| crystal | symmetry | case | theory | remark | net magnetic moment [μB/atom] |
|---|---|---|---|---|---|
| Cu2AgNi3O6 | C2/m, No. 12 | - | HSE06 | doubtful | 0.25 |
| RuCoAl | Cmcm | -1.6% biaxial strain in the (001) plane | r2SCAN+rVV10 | - | 0.87 |